First-principles data

compound; system; method; remark; ¹⁷O A-tensor eigenvalue of smallest magnitude [MHz]; principal component of A(¹⁷O) with the second-largest magnitude [MHz]; ¹⁷O A-tensor eigenvalue of largest magnitude [MHz]; core correction A_1c to the ¹⁷O Fermi-contact hyperfine coupling [MHz]
baddeleyite-type HfO2; N_O-La_Hf, charge -1, spin 1/2, on the O site with 4 Hf at a mean 2.20 Å, about C1 symmetry, nucleus: O with 4 Hf at 2.11 to 2.32 Å, 2.58 Å from the atom with the most spin; DFT-HSE06; this charge is never the stable one; -9.27; -9.40; -26.2; 4.30